MgZn3Si2O8 (space group #5), V_Zn^{0} (site 1 of 2), 28-atom simulation cell by r2SCAN meta-GGA → average outward displacement of the defect's nearest neighbors 0.121 angstrom, maximum host-atom displacement 0.154 angstrom